- Y2Pt4InAl, (10-10) film, about 8 Å thick, with Co for the outermost Pt: r2SCAN meta-GGA N(E) within ~0.2 eV of E_F 0.470 states/eV per atom, near-E_F spin polarization 13.87 %, maximum site-projected spin moment 1.673 Bohr magnetons
- Au3AgIn5 (I-4m2, #119), (100) facet, slab thickness = 6.9 Å: HSE06 hybrid DFT (remark: doubtful) N(E) within ~0.2 eV of E_F 0.307 states/eV per atom
- ZrW4Mo5 (P4/mmm, #123), (110) facet, slab thickness = 8.9 Å: r2SCAN meta-GGA N(E) within ~0.2 eV of E_F 0.747 states/eV per atom
- In3Te (P4/mmm, #123), (110) facet, slab thickness = 13.9 Å: BLYP N(E) within ~0.2 eV of E_F 0.353 states/eV per atom
- Au2SnSb (R-3m, #166), (11-20) facet, slab thickness = 8.1 Å: SCAN+rVV10 N(E) within ~0.2 eV of E_F 0.500 states/eV per atom
- CaCu2Al2 (P4/nmm), (100) surface, 8.3 Å film: r2SCAN+rVV10 (remark: doubtful) N(E) within ~0.2 eV of E_F 0.505 states/eV per atom
- La2HfZrPt2 (Ibam), (001) surface, 4.7 Å film: optB88-vdW N(E) within ~0.2 eV of E_F 1.197 states/eV per atom
- Y2ZrAs3 (I4/mmm): DFT-LDA N(E) within ~0.2 eV of E_F 0.302 states/eV per atom
- VTe4 (P4/nbm, #125): DFT-LDA N(E) within ~0.2 eV of E_F 0.243 states/eV per atom, near-E_F spin polarization 10.66 %, maximum site-projected spin moment 1.715 Bohr magnetons
- TiTa (Cmmm, #65), (100) facet, slab thickness = 6.9 Å: r2SCAN meta-GGA (remark: doubtful: the cells may differ in a second way, such as a distortion that only some of them made, so their differences needn't come from the stated change) N(E) within ~0.2 eV of E_F 1.894 states/eV per atom
- Ca3ZnAl3Sn2 (P-62m, #189): r2SCAN+SOC N(E) within ~0.2 eV of E_F 0.347 states/eV per atom
- Au2SnBi (Pmmn, #59), (100) facet, slab thickness = 11.0 Å: r2SCAN meta-GGA (remark: doubtful) N(E) within ~0.2 eV of E_F 0.390 states/eV per atom
- NaO3 (Imm2, #44), (010) facet, slab thickness = 13.5 Å: GGA-PBEsol N(E) within ~0.2 eV of E_F 0.366 states/eV per atom
- β-MoB (Cmcm), (100) surface, 7.8 Å film: vdW-DF3-opt2 N(E) within ~0.2 eV of E_F 0.655 states/eV per atom
- MgPtAs (F-43m, #216), (110) facet, slab thickness = 10.7 Å: r2SCAN+SOC N(E) within ~0.2 eV of E_F 0.370 states/eV per atom
- Zr3Co2Ga4 (C2/m, #12), (110) facet, slab thickness = 14.9 Å: r2SCAN+rVV10 N(E) within ~0.2 eV of E_F 0.610 states/eV per atom
- CaPtGa2 (Cmcm, #63), (001) facet, slab thickness = 6.9 Å: GGA-PBEsol N(E) within ~0.2 eV of E_F 0.439 states/eV per atom
- VWPd4 (P4/mmm), (110) surface, 7.7 Å film: N12 N(E) within ~0.2 eV of E_F 1.027 states/eV per atom
- ZrRuIn (Cmcm, #63), (010) facet, slab thickness = 11.8 Å: WC N(E) within ~0.2 eV of E_F 0.839 states/eV per atom
- Mg2PtPd3 (Cmmm, #65), (100) facet, slab thickness = 8.0 Å: r2SCAN+SOC N(E) within ~0.2 eV of E_F 0.582 states/eV per atom
- HfTiGe4 (Amm2): GGA-PBEsol N(E) within ~0.2 eV of E_F 0.326 states/eV per atom
- ZrCoSi (P21/m, #11), (010) facet, slab thickness = 3.8 Å: SG4 N(E) within ~0.2 eV of E_F 0.744 states/eV per atom
- Y3Pt2Ni, film, in (110) orientation,, approx. thickness: 12 Å, orientation: {110} (parent cubic basis), substitution: Co for outermost Pt: r2SCAN meta-GGA N(E) within ~0.2 eV of E_F 0.775 states/eV per atom
- NiBiTe (Pmn21), (110) surface, 12.7 Å film: MS-B86bl N(E) within ~0.2 eV of E_F 0.601 states/eV per atom
- MgHf2S4 (C2/m, #12): BLYP N(E) within ~0.2 eV of E_F 0.404 states/eV per atom
- ScAuCuGa (F-43m, #216), (110) facet, slab thickness = 4.5 Å: EV93 N(E) within ~0.2 eV of E_F 0.513 states/eV per atom
- Pt2Au3 (R-3m, #166), (10-11) facet, slab thickness = 9.8 Å: GGA-PBEsol N(E) within ~0.2 eV of E_F 0.687 states/eV per atom
- UTcC2 (Pnma, #62), (001) facet, slab thickness = 16.4 Å: HSE06 hybrid DFT N(E) within ~0.2 eV of E_F 0.635 states/eV per atom
- UCuGe (P-6m2, #187): optPBE-vdW N(E) within ~0.2 eV of E_F 2.249 states/eV per atom, avg. Fermi velocity v_F 0.885 10⁵ m/s, near-E_F spin polarization 74.70 %, maximum site-projected spin moment 2.264 Bohr magnetons
- LaNiCuSi2 (I-4m2, #119), (100) facet, slab thickness = 6.1 Å: r2SCAN meta-GGA N(E) within ~0.2 eV of E_F 0.656 states/eV per atom
- Ti2Ta2Zn (Fmmm), (100) surface, 6.9 Å film: GGA-PBEsol N(E) within ~0.2 eV of E_F 1.363 states/eV per atom
- NiAgCu2Al6 (Cm), (010) surface, 8.2 Å film: r2SCAN meta-GGA N(E) within ~0.2 eV of E_F 0.256 states/eV per atom